## BaB2Se4 (space group I422)
PBE results
crystal density: 4.45 g cm⁻³
atomisation energy per atom: 4.27 eV atom⁻¹

## orthorhombic Bi2Se3 (space group Pnma)
r2SCAN+rVV10 results
crystal density: 7.65 g cm⁻³
signed distance to the hull of all other phases (positive above): 11 meV per atom
atomisation energy per atom: 3.07 eV atom⁻¹
measured: Bi2Se3 (R-3m): density 7.7 g/cm³ (293 K), cohesive energy 2.62 eV per atom (heats of formation)

## NaNbSe2 (space group P63/mmc)
PBE results
crystal density: 5.48 g cm⁻³
signed distance to the hull of all other phases (positive above): -49 meV per atom
atomisation energy per atom: 4.35 eV atom⁻¹

## YbIn (space group Pm-3m)
r2SCAN results
crystal density: 8.91 g cm⁻³
signed distance to the hull of all other phases (positive above): -87 meV per atom
atomisation energy per atom: 2.83 eV atom⁻¹
DOS at E_F: 0.77 per eV per atom

## NiFe2O4 (nickel ferrite) (space group R3m)
r2SCAN+U results
crystal density: 5.25 g cm⁻³
signed distance to the hull of all other phases (positive above): 66 meV per atom
measured: NiFe2O4 (spinel, Fd-3m): density 5.268 g/cm³

## RbSbOF4 (space group Imma)
r2SCAN results
crystal density: 4.11 g cm⁻³
signed distance to the hull of all other phases (positive above): -20 meV per atom
atomisation energy per atom: 3.96 eV atom⁻¹

## Ga2Mg3Lu3B (space group P-62m), no spin
r2SCAN results
crystal density: 7.03 g cm⁻³
atomisation energy per atom: 3.66 eV atom⁻¹
DOS at E_F: 0.102 per eV per atom

## Cs2LiLuF6 (space group Fm-3m)
PBE results
crystal density: 5.26 g cm⁻³
signed distance to the hull of all other phases (positive above): 19 meV per atom
atomisation energy per atom: 4.71 eV atom⁻¹

## CaLiP (space group P63/mmc)
LAK results
crystal density: 2.24 g cm⁻³

## rock-salt gadolinium monoxide
r2SCAN results
crystal density: 9.94 g cm⁻³
signed distance to the hull of all other phases (positive above): 139 meV per atom
atomisation energy per atom: 6.39 eV atom⁻¹
DOS at E_F: 0.37 per eV per atom

## VRh2RbSe6 (space group C2/m)
r2SCAN+rVV10 results
crystal density: 5.11 g cm⁻³
signed distance to the hull of all other phases (positive above): 76 meV per atom
atomisation energy per atom: 4.09 eV atom⁻¹
DOS at E_F: 0.45 per eV per atom

## PdIr3P (space group I4/mmm)
r2SCAN results
crystal density: 16.26 g cm⁻³
signed distance to the hull of all other phases (positive above): 135 meV per atom
atomisation energy per atom: 5.96 eV atom⁻¹
DOS at E_F: 1.00 per eV per atom

## LiMgNi5Sb2 (space group P3m1)
r2SCAN results
crystal density: 7.90 g cm⁻³
signed distance to the hull of all other phases (positive above): 153 meV per atom
atomisation energy per atom: 3.66 eV atom⁻¹
DOS at E_F: 0.59 per eV per atom

## GaInO3 II
r2SCAN results
crystal density: 6.71 g cm⁻³
signed distance to the hull of all other phases (positive above): -2 meV per atom
atomisation energy per atom: 4.72 eV atom⁻¹

## Cr2YK3O6 (space group C2/m)
r2SCAN+U results
crystal density: 4.23 g cm⁻³
signed distance to the hull of all other phases (positive above): 52 meV per atom

## KCrVF6 (space group Cmc21)
r2SCAN+U results
crystal density: 3.14 g cm⁻³
signed distance to the hull of all other phases (positive above): 58 meV per atom

## TiLi2N2 (space group P42/nmc)
r2SCAN results
crystal density: 2.96 g cm⁻³
signed distance to the hull of all other phases (positive above): 91 meV per atom
atomisation energy per atom: 4.64 eV atom⁻¹

## Na3Ca3GaP4 (space group P63mc)
r2SCAN results
crystal density: 2.50 g cm⁻³
signed distance to the hull of all other phases (positive above): -30 meV per atom
atomisation energy per atom: 3.32 eV atom⁻¹
measured: Na3Ca3GaP4 (phase not stated): density 2.48 g/cm³ (200 K, hexagonal, X-ray density)

## Os4YB4 (space group P42/n), no spin
PBE results
crystal density: 12.97 g cm⁻³
atomisation energy per atom: 7.36 eV atom⁻¹
DOS at E_F: 0.82 per eV per atom

## VCr3Se2S4 (space group Imm2)
r2SCAN results
crystal density: 4.23 g cm⁻³
signed distance to the hull of all other phases (positive above): 56 meV per atom
atomisation energy per atom: 4.17 eV atom⁻¹

## In2Ni5Si4O16 (space group C2/m)
r2SCAN+U results
crystal density: 5.43 g cm⁻³
signed distance to the hull of all other phases (positive above): 77 meV per atom

## Na5SbO5 (space group C2/m)
r2SCAN results
crystal density: 3.69 g cm⁻³
signed distance to the hull of all other phases (positive above): 11 meV per atom
atomisation energy per atom: 3.71 eV atom⁻¹

## YGe3 (space group Cmcm)
r2SCAN results
crystal density: 6.16 g cm⁻³
signed distance to the hull of all other phases (positive above): 43 meV per atom
atomisation energy per atom: 4.41 eV atom⁻¹
DOS at E_F: 0.30 per eV per atom

## (H3O)Cl3·H2O (space group Cm)
r2SCAN results
crystal density: 1.64 g cm⁻³
signed distance to the hull of all other phases (positive above): 54 meV per atom
atomisation energy per atom: 2.88 eV atom⁻¹